DFT results

Within r²SCAN, an extra Al atom in amorphous GeSe (charge +1, mean over cells' lowest sites) (remark: a learned potential made the glass) is found to have a Bader charge of Al of 2.19 e and a net spin moment of 0.0 μB. A surface Al atom (bonded to 5 O; 2.5 Å below the adsorbate-free surface's top heavy atom) beside reacted ZnEt2 (split into C2H5Zn (on O) and C2H5 (on Al)) on bare non-crystalline Al₂O₃ (adsorbed at an areal density of 0.90/nm²) was studied in r2SCAN on r2SCAN+rVV10 geometries (remark: one small patch, and a learned potential made the glass; other products may be lower), where its Bader charge of Al (ground state) equals 2.50 e and its Bader charge of Al (with the core hole, counting its charge) equals 2.94 e. Within r2SCAN on r2SCAN+rVV10 geometries, a surface Al atom (bonded to 9 Al, and to Al of the adsorbate; 0.1 Å below the adsorbate-free surface's top heavy atom; one of 2 alike) beside the adsorbed product of the step AlCl3 → AlCl2* + Cl* on bare Al(111) (coverage 0.91 per nm²) (remark: the product may have lower forms) is found to have a Bader charge of Al (ground state) of 0.00 e, a Bader charge of Al (with the core hole, counting its charge) of -1.71 e and a range of the initial-state Al 2p3/2 shifts over the like atoms (highest less lowest) of 0.07 eV. Mg_Al-Si_Al in AlN (defect charge of 0) was studied in r²SCAN, where its Bader charge of Al (mean over 2 atoms 3.4 Å from the defect's centre) equals 2.40 e and its Bader charge of Al (mean over 5 atoms 4.1 Å from the defect's centre) equals 2.40 e. Within r2SCAN on r2SCAN+rVV10 geometries, a surface Al atom (bonded to 6 Ni and 2 Al, and to O of the adsorbate; 0.2 Å above the adsorbate-free surface's top heavy atom) beside intact adsorbed WOCl4 on bare NiAl(110) (coverage 1.08 per nm²) (remark: partly dissociated, with a bond stretched by over 18%) is found to have a Bader charge of Al (ground state) of 1.83 e and a Bader charge of Al (with the core hole, counting its charge) of 0.47 e. Within r²SCAN, Al_Zr-Y_Hf in HfO₄Zr [#7] (polar orthorhombic phase, Hf and Zr in alternate (001) planes, charge -2, atom: Al with 6 O at 1.86 to 2.09 Å, part of the defect) is found to have a Bader charge of Al (ground state) of 2.52 e. An Al atom (in C4H10Al; bonded to 2 C, and to 2 O of the surface) of reacted AlEt3 (split into C4H10Al (on Ga and O) and C2H5 (on Ga)) on clean (010) surface of β-Ga₂O₃ (adsorbed at an areal density of 0.73/nm²) was studied in r2SCAN on r2SCAN+rVV10 geometries (remark: the surface is metastable, as it has a lower form; other products may be lower), where its Bader charge of Al (ground state) equals 2.37 e, its Bader charge of Al (with the core hole, counting its charge) equals 2.55 e and its adsorbate's gain of Bader electrons with the core hole (which overstates the charge transfer) equals 0.31. Within r2SCAN on r2SCAN+rVV10 geometries, an Al atom (bonded to 3 C, and to O of the surface) of intact adsorbed AlMe3 on OH-terminated 4H-SiC(0001) (one OH per surface Si atom) (adsorbed at an areal density of 1.02/nm²) (remark: an idealized termination) is found to have a Bader charge of Al (ground state) of 2.31 e, a Bader charge of Al (with the core hole, counting its charge) of 2.38 e and an adsorbate's gain of Bader electrons with the core hole (which overstates the charge transfer) of 0.14. Within r²SCAN, Al_Hf-Ta_Hf in monoclinic HfO₂ (charge 0, atom: Al with 6 O at 1.85 to 2.07 Å, part of the defect) is found to have a Bader charge of Al (ground state) of 2.52 e. An Al atom (bonded to 3 O at 1.74 to 2.04 Å and 1 N at 1.89 Å; 2.0 Å into the amorphous Al2O3 from the electrode's outer plane) in a stack of TaN(001)/a-Al₂O₃/TaN(001) MIM structure was studied in r²SCAN (remark: one small model of the interface; the stack has a lower, rebuilt form), where its Bader charge of Al (ground state) equals 2.49 e and its gain of electrons on the atom with a core hole (in the bands within about 1 eV of the Fermi level) equals 0.04. An Al atom (in C2H6Al; bonded to 2 C, and to 2 O of the surface) of the adsorbed product of the step AlMe3 → AlMe2* + Me* on pristine (110) facet of rutile-type TiO₂ (adsorbed at an areal density of 0.87/nm²) was studied in r2SCAN on r2SCAN+rVV10 geometries (remark: the product may have lower forms), where its Bader charge of Al (ground state) equals 2.36 e, its Bader charge of Al (with the core hole, counting its charge) equals 2.57 e and its adsorbate's gain of Bader electrons with the core hole (which overstates the charge transfer) equals 0.27. Within r²SCAN, an Al atom (bonded to 1 O at 1.92 Å, 1 C at 2.05 Å and 4 Ti at 2.76 to 3.00 Å; bonded to the added C; in the electrode's outer plane) at interstitial C (0.5 Å outside the electrode's outer plane) in a stack of monoclinic HfO2(001) between Ti3AlC(001) electrodes (remark: one small model of the interface; the stack's own moments are left out) is found to have a Bader charge of Al (ground state) of 0.65 e. Within r²SCAN, Al₃Zr [#139] (ZrAl3 prototype, tI16) is found to have a Bader charge of Al (on the site beside 8 Al and 4 Zr, the lower of its 2 distinct values) of -0.33 e, a Bader charge of Al (on the site beside 8 Al and 4 Zr, the higher of its 2 distinct values) of -0.23 e, a Bader charge of Al (on the site beside 4 Zr and 8 Al) of -0.25 e and a Bader charge of Zr (on the site beside 12 Al) of 0.80 e.